When monoclinic Hg2Ge2As3P(110) [C2] (terminated by a half layer of As over Hg) is calculated with r2SCAN+rVV10, the surface energy γ̄ (mean of top and bottom surfaces) is 0.67 J m⁻² and the isotropic part of the mean tensile surface stress is 1.6 N/m.